a free-standing (-111) film of 6 cation layers cut from monoclinic (P21/c) ZrO2 (bare, doped with 1 Sn for Zr per 44 Å² cell, dopants in the second cation layer) was studied in LDA on r2SCAN+rVV10 geometries (remark: the same calculation in r2SCAN+rVV10 missed its lab check), where its segregation energy from the film's middle (negative if favorable) equals -0.054 eV per Sn.